DFT results

| Compound | System | Method | Remark | Energy required for removal at the least strongly held site found, any ligands being taken from the surface [eV] |
|---|---|---|---|---|
| initially bare Si(100), with buckled dimers (p(2×2)), after adsorbing 1.7 Cl per nm² | removal of one surface atom as SiCl(g), 1.18 nm² cell | rev-vdW-DF2//r2SCAN+rVV10 | not checked against measurements; an upper bound | 5.56 |